First-principles data

Task: estimate the PBEsol+DMFT result for Ca2Mn2P2N [C2/m].
Answer: theoretical band gap 0.00 eV

Q: What does M06-SX give for Sc4SbTe4 [C2/m]?
A: The density of states within about 0.4 eV of the Fermi level is 0.249 states/eV per atom.

Q: What does DFT (PBEsol) give for Mg2AgInS4 [Fmm2]?
A: The onset of strong absorption (10 per μm) is 2.821 eV, the reflectance at 589 nm is 20.60 %, the refractive index at 589 nm is 2.638, the extinction coefficient at 589 nm is 0.233, the refractive index at 193 nm is 2.365 and the extinction coefficient at 193 nm is 1.773.

Q: What does HSE06+D3(BJ) give for a chlorine dopant on an iodine site (2-fold site) in PtPbBi6I12 [R-3] (1 in 24)?
A: The theoretical widest gap near the Fermi level is 1.774 eV and the theoretical gap between filled and empty levels is 1.774 eV.

Task: estimate the hybrid DFT (HSE06) result for a neutral arsenic-site vacancy (site 1 of 3) in La2Cu3AuAs4 [P-4m2] (40-atom cell, from the pure elements) (remark: doubtful: it includes the strain energy of another functional's geometry).
Answer: formation energy 0.21 eV

Task: estimate the MS1 result for a slab model of the (0001) surface of Ru2Co5 (about 14 Å thick ({111} on the underlying cubic axes), with Ir for the outermost Ru).
Answer: work function 5.51 eV

Task: estimate the rMS-RPBEl result for HfMoGe [Pnma] (remark: doubtful: it includes the strain energy of another functional's geometry).
Answer: formation energy -0.60 eV per atom

Q: What does hybrid DFT (HSE06) give for the Ir3Ga2Al (101) surface [P4/mmm] (8.6 Å film) (remark: doubtful: it includes the strain energy of another functional's geometry)?
A: The surface energy is 2.24 J/m².